First-principles data

- (-111) facet of monoclinic HfO2 bearing 2.3 terminal and 2.3 bridging hydroxyl (OH) groups per square nanometer, Mo(CO)6 adsorbed, 1.31 nm² cell: optB88-vdW//r²SCAN+rVV10 (remark: not checked against measurements) molecular adsorption energy (negative if bound) -0.87 eV